Within HSE06 hybrid DFT, LiTiSCl3 in No. 162 (carriers: electrons) is found to have an effective mass m* of electrons along the axis of smallest mass from the HSE06 hybrid functional of 0.63 m₀, an assured electron density-of-states effective mass (HSE06) of 3.02 m₀, a HSE06 Fermi surface complexity factor for electrons of 5.7, an assured N_v*K* for electrons (HSE06) of 5.7, a smallest HSE06 direct gap between the first and second conduction bands near the band edge of 0.09 eV and a minimum direct CB1–CB2 splitting near the CBM (HSE06, up to 5 eV) of 0.09 eV. Ag2Bi2O3 in No. 1 was studied in r²SCAN+rVV10, where its formation energy equals -0.88 eV/atom. Co2FeRuS5 in I-4m2 was studied in r²SCAN+rVV10, where its density equals 5.07 g/cc, its formation energy ΔE_cp relative to the most competing phases equals 106 meV/atom, its cohesive energy equals 4.60 eV/atom and its DOS at the Fermi level equals 0.23 per eV per atom. Nb3Mn in No. 223 was studied in r2SCAN meta-GGA, where its formation energy equals -0.01 eV/atom. Within HSE06 with spin-orbit coupling, BaIn2Sb2 in No. 166 is found to have a HSE06+SOC band gap of 0.14 eV and an E_inv (HSE06, negative for inverted bands) of -0.25 eV. Within r2SCAN meta-GGA, Mo3Fe2 in No. 83 is found to have a volume of 14.3 Å^3/atom. Within r2SCAN meta-GGA, Rb2SrBeH6 in No. 36 is found to have a density of 2.37 g/cc, a formation energy ΔE_cp relative to the most competing phases of 98 meV/atom and a cohesive energy of 2.47 eV/atom. the LaCo4Ru (1 3 0) surface in No. 65 was studied in r2SCAN meta-GGA, where its surface energy equals 1.73 J/m². MnScCr2Te6 in No. 162 was studied in r²SCANh, where its density equals 6.00 g/cc and its formation energy ΔE_cp relative to the most competing phases equals 59 meV/atom. LuFeBC in Pm was studied in r2SCAN meta-GGA, where its volume equals 12.2 Å^3/atom. Within r2SCAN meta-GGA, V6InGa in Pm-3 is found to have a magnetic moment per atom of 0.00 μB/atom. Within HSE06 hybrid DFT, LiLa4MoTc2O12 in No. 2 is found to have a theoretical band-gap energy of 1.92 eV.